First-principles data

SbSBr (C2/m), at 8 GPa; HSE06+D3; a-axis lattice constant: 11.04 Å; cell length b: 3.779 Å; c-axis lattice parameter: 7.797 Å; density: 5.843 g/cm3; average nearest-neighbor distance ⟨dNN⟩: 2.621 Å; minimum first-shell coordination distance d_min of S: 2.469 Å; vs experimental value: SbSBr (Pnma) at ambient pressure: density = 4.94 g/cm³ (298 K, X-ray)